DFT results

Formula; Case; Method; Mean outward shift of the defect site's first shell of neighbours [Å]; Largest shift of a host atom [Å]
wurtzite SiC; neutral vacancy on the carbon sublattice (VC), 36-atom cell; PBE; -0.029; 0.054